Computed values

the study of doping limits (r2SCAN, against HSE06's band edges) run on cubic spinel zinc gallate finished: depth of the n-type pinning level below the bottom of the conduction band = -0.50 eV, p-type dopability limit above the valence band edge = 2.05 eV
the study of doping limits (r2SCAN+rVV10, against HSE06's band edges) run on SnICl [Pnma, No. 62] finished: depth of the n-type pinning level below the bottom of the conduction band = 1.25 eV
the study of doping limits (r2SCAN, against HSE06's band edges) run on barium zincate [P3121, No. 152] finished: depth of the n-type pinning level below the bottom of the conduction band = 0.37 eV, p-type dopability limit above the valence band edge = 0.42 eV
the study of doping limits (r2SCAN, against HSE06's band edges) run on Cu2BeSiSe4 [I-42m, No. 121] finished: depth of the n-type pinning level below the bottom of the conduction band = 1.34 eV, p-type dopability limit above the valence band edge = -0.09 eV, max(n-type doping limit below CBM, p-type doping limit above VBM) = 1.34 eV
the study of doping limits (r2SCAN, against HSE06's band edges) run on RhBO3 [R-3c] finished: depth of the n-type pinning level below the bottom of the conduction band = -0.25 eV, p-type dopability limit above the valence band edge = -1.34 eV
the study of doping limits (r2SCAN+rVV10, against HSE06's band edges) run on Zn3In2Se6 [R3, No. 146] finished: depth of the n-type pinning level below the bottom of the conduction band = 0.22 eV, p-type dopability limit above the valence band edge = 0.72 eV
the study of doping limits (r2SCAN+rVV10, against HSE06's band edges) run on Na3TlI4 [Cmcm, No. 63] finished: depth of the n-type pinning level below the bottom of the conduction band = 0.80 eV, p-type dopability limit above the valence band edge = -0.22 eV
the study of doping limits (r2SCAN, against HSE06's band edges) run on ZnSnF4 [P-1] finished: depth of the n-type pinning level below the bottom of the conduction band = 1.62 eV, p-type dopability limit above the valence band edge = 1.75 eV
the study of doping limits (r2SCAN, against HSE06's band edges) run on K3BN2 [P21/c] finished: depth of the n-type pinning level below the bottom of the conduction band = 0.57 eV
the study of doping limits (r2SCAN, against HSE06's band edges) run on KCd2Zn2P3 [R-3m, No. 166] finished: depth of the n-type pinning level below the bottom of the conduction band = 0.34 eV, p-type dopability limit above the valence band edge = -0.36 eV
the study of doping limits (r2SCAN, against HSE06's band edges) run on lanthanum rhodate [R-3c, No. 167] finished: depth of the n-type pinning level below the bottom of the conduction band = 0.66 eV
the study of doping limits (r2SCAN, against HSE06's band edges) run on Ba2H3Br [P-3m1, No. 164] finished: depth of the n-type pinning level below the bottom of the conduction band = 0.12 eV, p-type dopability limit above the valence band edge = 1.59 eV, lower of the two doping limits, each measured into the gap from its band edge = 0.12 eV